[Boltzmann equation in r2SCAN+rVV10] Mg2CdZn2Se5 (Imm2): wave-like tunneling fraction of the lattice thermal conductivity at 300 K from the Boltzmann transport equation with r2SCAN = 2.17 %, lattice thermal conductivity anisotropy ratio κ_max/κ_min at 300 K (BTE, r2SCAN) = 1.63, lowest directional κL at 300 K (r2SCAN+vdW) = 4.89 W/m·K, mean relative phonon linewidth at 300 K (BTE, r2SCAN) = 1.15 %, BTE-calculated mean phonon thermal conductivity κph at 300 K using the r²SCAN functional = 6.47 W/m·K
[Boltzmann equation in r2SCAN] ordered ZnGe0.5Si0.5P2 (I-4, tetragonal): wave-like tunneling fraction of the lattice thermal conductivity at 300 K from the Boltzmann transport equation with r2SCAN = 0.30 %, lattice thermal conductivity anisotropy ratio κ_max/κ_min at 300 K (BTE, r2SCAN) = 1.07, r2SCAN BTE phonon thermal conductivity κph in the direction of poorest heat conduction at 300 K = 29.53 W/m·K, mean relative phonon linewidth at 300 K (BTE, r2SCAN) = 0.75 %, BTE-calculated mean phonon thermal conductivity κph at 300 K using the r²SCAN functional = 30.81 W/m·K, direction-averaged κL (r2SCAN, 300 K, 20 nm grains) = 3.3 W/m·K
[Boltzmann equation in r2SCAN] AgLaOTe (P4/nmm, tetragonal): wave-like tunneling fraction of the lattice thermal conductivity at 300 K from the Boltzmann transport equation with r2SCAN = 9.84 %, lattice thermal conductivity anisotropy ratio κ_max/κ_min at 300 K (BTE, r2SCAN) = 2.52, r2SCAN BTE phonon thermal conductivity κph in the direction of poorest heat conduction at 300 K = 0.69 W/m·K, mean relative phonon linewidth at 300 K (BTE, r2SCAN) = 7.16 %, BTE-calculated mean phonon thermal conductivity κph at 300 K using the r²SCAN functional = 1.38 W/m·K
[Boltzmann equation in r2SCAN] Lu2SiO5 (P21/c): wave-like tunneling fraction of the lattice thermal conductivity at 300 K from the Boltzmann transport equation with r2SCAN = 10.42 %, lattice thermal conductivity anisotropy ratio κ_max/κ_min at 300 K (BTE, r2SCAN) = 1.73, minimum over directions of the r2SCAN lattice thermal conductivity (LTC) at 300 K = 2.72 W/m·K, mean relative phonon linewidth at 300 K (BTE, r2SCAN) = 1.97 %, BTE-calculated mean phonon thermal conductivity κph at 300 K using the r²SCAN functional = 3.78 W/m·K; vs experiment: Lu2SiO5 (monoclinic, C2/c): thermal conductivity 4.9 W/(m K) (single crystal, 303 K, undoped)
[Boltzmann equation in r2SCAN+rVV10] BiSbTe3 (P2/m, monoclinic): wave-like tunneling fraction of the lattice thermal conductivity at 300 K from the Boltzmann transport equation with r2SCAN = 10.37 %, lattice thermal conductivity anisotropy ratio κ_max/κ_min at 300 K (BTE, r2SCAN) = 3.59, r2SCAN BTE phonon thermal conductivity κph in the direction of poorest heat conduction at 300 K = 0.52 W/m·K, mean relative phonon linewidth at 300 K (BTE, r2SCAN) = 2.95 %, BTE-calculated mean phonon thermal conductivity κph at 300 K using the r²SCAN functional = 1.39 W/m·K; vs experiment: BiSbTe3 (R-3m): thermal conductivity 1 W/(m K) (lattice part, p-type)
[Boltzmann equation in r2SCAN+D4] GeTeS (P2_1/c, monoclinic): wave-like tunneling fraction of the lattice thermal conductivity at 300 K from the Boltzmann transport equation with r2SCAN = 3.00 %, BTE-calculated mean phonon thermal conductivity κph at 300 K using the r²SCAN functional = 1.97 W/m·K, average frequency-normalised phonon broadening at 300 K from r2SCAN including dispersion interactions = 1.1 %, r2SCAN BTE phonon thermal conductivity κph in the direction of poorest heat conduction at 300 K = 1.05 W/m·K, r2SCAN+rVV10 anisotropy ratio (max/min) of the lattice thermal conductivity at 300 K = 2.82
[Boltzmann equation in r2SCAN+rVV10] LiCd2InTe4 (I-42m): wave-like tunneling fraction of the lattice thermal conductivity at 300 K from the Boltzmann transport equation with r2SCAN = 1.81 %, lattice thermal conductivity anisotropy ratio κ_max/κ_min at 300 K (BTE, r2SCAN) = 1.06, r2SCAN BTE phonon thermal conductivity κph in the direction of poorest heat conduction at 300 K = 3.45 W/m·K, mean relative phonon linewidth at 300 K (BTE, r2SCAN) = 1.90 %, BTE-calculated mean phonon thermal conductivity κph at 300 K using the r²SCAN functional = 3.52 W/m·K
[Boltzmann equation in r2SCAN] FeGd3O6 (Cmc2_1, orthorhombic): wave-like tunneling fraction of the lattice thermal conductivity at 300 K from the Boltzmann transport equation with r2SCAN = 7.60 %, mean relative phonon linewidth at 300 K (BTE, r2SCAN) = 2.09 %
[Boltzmann equation in r2SCAN] praseodymium(III) arsenate (PrAsO4) (I4_1/amd, tetragonal): wave-like tunneling fraction of the lattice thermal conductivity at 300 K from the Boltzmann transport equation with r2SCAN = 3.00 %, lattice thermal conductivity anisotropy ratio κ_max/κ_min at 300 K (BTE, r2SCAN) = 1.45, r2SCAN BTE phonon thermal conductivity κph in the direction of poorest heat conduction at 300 K = 9.89 W/m·K, mean relative phonon linewidth at 300 K (BTE, r2SCAN) = 1.30 %, orientationally averaged κ_lat at 300 K from r2SCAN = 11.38 W/m·K
[Boltzmann equation in r2SCAN] OsSbSe (P2_1/c, monoclinic): wave-like tunneling fraction of the lattice thermal conductivity at 300 K from the Boltzmann transport equation with r2SCAN = 0.49 %, lattice thermal conductivity anisotropy ratio κ_max/κ_min at 300 K (BTE, r2SCAN) = 1.23, r2SCAN BTE phonon thermal conductivity κph in the direction of poorest heat conduction at 300 K = 19.32 W/m·K, mean relative phonon linewidth at 300 K (BTE, r2SCAN) = 0.24 %, orientationally averaged κ_lat at 300 K from r2SCAN = 21.2 W/m·K
[Boltzmann equation in r2SCAN+rVV10] ordered Hg0.5Zn0.5Te (I-42d, tetragonal): wave-like tunneling fraction of the lattice thermal conductivity at 300 K from the Boltzmann transport equation with r2SCAN = 8.21 %, lattice thermal conductivity anisotropy ratio κ_max/κ_min at 300 K (BTE, r2SCAN) = 1.04, r2SCAN BTE phonon thermal conductivity κph in the direction of poorest heat conduction at 300 K = 1.05 W/m·K, mean relative phonon linewidth at 300 K (BTE, r2SCAN) = 4.10 %, BTE-calculated mean phonon thermal conductivity κph at 300 K using the r²SCAN functional = 1.07 W/m·K
[Boltzmann equation in r2SCAN+rVV10] ordered Hg0.5Zn0.5S (R3m, rhombohedral): wave-like tunneling fraction of the lattice thermal conductivity at 300 K from the Boltzmann transport equation with r2SCAN = 7.40 %, lattice thermal conductivity anisotropy ratio κ_max/κ_min at 300 K (BTE, r2SCAN) = 2.07, r2SCAN BTE phonon thermal conductivity κph in the direction of poorest heat conduction at 300 K = 0.88 W/m·K, mean relative phonon linewidth at 300 K (BTE, r2SCAN) = 5.52 %, BTE-calculated mean phonon thermal conductivity κph at 300 K using the r²SCAN functional = 1.51 W/m·K
[Boltzmann equation in r2SCAN+rVV10] MgAg2GeSe4 (I-4, tetragonal): wave-like tunneling fraction of the lattice thermal conductivity at 300 K from the Boltzmann transport equation with r2SCAN = 35.33 %, lattice thermal conductivity anisotropy ratio κ_max/κ_min at 300 K (BTE, r2SCAN) = 1.09, r2SCAN BTE phonon thermal conductivity κph in the direction of poorest heat conduction at 300 K = 0.39 W/m·K, mean relative phonon linewidth at 300 K (BTE, r2SCAN) = 7.79 %, BTE-calculated mean phonon thermal conductivity κph at 300 K using the r²SCAN functional = 0.42 W/m·K
[Boltzmann equation in r2SCAN+D4] AlSiS (R-3m, rhombohedral): wave-like tunneling fraction of the lattice thermal conductivity at 300 K from the Boltzmann transport equation with r2SCAN = 0.31 %, BTE-calculated mean phonon thermal conductivity κph at 300 K using the r²SCAN functional = 30.04 W/m·K, average frequency-normalised phonon broadening at 300 K from r2SCAN including dispersion interactions = 0.5 %, r2SCAN BTE phonon thermal conductivity κph in the direction of poorest heat conduction at 300 K = 3.13 W/m·K, r2SCAN+rVV10 anisotropy ratio (max/min) of the lattice thermal conductivity at 300 K = 13.9
[Boltzmann equation in r2SCAN] GaHgSbTe (R3m, rhombohedral): wave-like tunneling fraction of the lattice thermal conductivity at 300 K from the Boltzmann transport equation with r2SCAN = 3.54 %, mean relative phonon linewidth at 300 K (BTE, r2SCAN) = 3.87 %
[Boltzmann equation in r2SCAN] double perovskite UMgSr2O6: wave-like tunneling fraction of the lattice thermal conductivity at 300 K from the Boltzmann transport equation with r2SCAN = 12.71 %, lattice thermal conductivity anisotropy ratio κ_max/κ_min at 300 K (BTE, r2SCAN) = 1.14, r2SCAN BTE phonon thermal conductivity κph in the direction of poorest heat conduction at 300 K = 3.20 W/m·K, mean relative phonon linewidth at 300 K (BTE, r2SCAN) = 3.06 %, orientationally averaged κ_lat at 300 K from r2SCAN = 3.4 W/m·K